amorphous SiO2/HfO2 interface modified by an oxide layer of 75 at.% Rb and 25 at.% Ta on a cation basis by DFT-r2SCAN (remark: a learned potential made the glass) => threshold voltage shift -1.51 V, increase in stack thickness 3.03 Å, excess energy per cation over the crystalline oxide -1.53 eV
Cd4OS3 (space group Pmn21) by G0W0 with spin-orbit coupling => calculated electronic band gap 1.94 eV
Cc Cu2SiS3 (010)/Fm-3m LiI (110) heterojunction by r2SCAN+rVV10 with HSE06 band edges => valence-band edge of Cu2SiS3 above that of LiI 1.35 eV, conduction-band edge of Cu2SiS3 above that of LiI -1.11 eV
Fm-3m ScAs (100)/Cmc2_1 Bi2GeO5 (110) stack, coincidence cell 2 by r2SCAN+rVV10 with HSE06 band edges (remark: this method failed a lab check: a barrier's change between two metals on one substrate) => n-type barrier height 0.426 eV, p-type barrier height 3.11 eV
Pm-3n W(100) on Pmc21 ScAlN2(010) [wurtzite (10-10)] by r2SCAN+rVV10 (remark: this method failed a lab check: work of separation) => ideal work of separation 3.33 J m⁻²
Pm-3m LaCd (110) on a P6_3/mmc Mg (0001) substrate, coincidence cell 2 by r2SCAN+rVV10 => ideal work of separation 1.45 J m⁻², minimum atom–atom distance between film and substrate 2.95 Å, contact potential -0.645 eV
Fm-3m K2SiF6 (110) on a P4_2/mnm SnO2 (100) substrate, coincidence cell 2 by r2SCAN+rVV10 => ideal work of separation 0.342 J m⁻², minimum atom–atom distance between film and substrate 2.32 Å, interface dipole potential -1.23 eV
I4/mmm Ba2ZnN2 (001)/I-42d CuPN2 (101) heterojunction by r2SCAN+rVV10 with HSE06 band edges => valence-band edge of Ba2ZnN2 above that of CuPN2 0.729 eV, conduction-band edge of Ba2ZnN2 above that of CuPN2 -1.38 eV
Pm-3m VRh3 (100) on an I-42d MgSiAs2 (001) substrate by r2SCAN+rVV10 => minimum atom–atom distance between film and substrate 2.31 Å, interface dipole potential 0.591 eV
Ccce AuSn4 (010) on an I4_1/amd YSi2 (001) substrate by r2SCAN+rVV10 => ideal work of separation 1.29 J m⁻², minimum atom–atom distance between film and substrate 2.45 Å, contact potential -0.442 eV
P42/mnm Bi2MgO6(110) on Fd-3m Ge(110) by r2SCAN+rVV10 => ideal work of separation 3.29 J m⁻², minimum atom–atom distance between film and substrate 1.73 Å, interface dipole potential 2.51 eV
P4_2/nmc HgI2 (001)/F-43m GaAs (110) heterojunction by r2SCAN+rVV10 with HSE06 band edges => valence-band edge of HgI2 above that of GaAs -1.12 eV, conduction-band edge of HgI2 above that of GaAs -0.659 eV